First-principles data

tetragonal Ba2Sr2Hf3ZrO12 (P4mm) by MACE-MPA-0+D3(BJ) (machine-learned potential) => atomic volume 14.4 Å^3/atom
monoclinic Hf3Zr3N6S2O (Cm) by r²SCAN => atomic volume 13.5 Å^3/atom